DFT results

Compound	Space group	System	Functional	Remark	Result
L12 FeNi3 (111)	Pm-3m	4.0 Å slab	PBE	doubtful	spin polarization near the Fermi level -67.77 %
B20 PtAl (001)	P213	4.9 Å slab	PBEsol	-	specific surface energy 1.65 J/m²